formula, space group, case, method, calculated band gap Eg [eV]
Ca2SbTaO6, R-3, at 6 GPa, HSE06@PBE, 2.3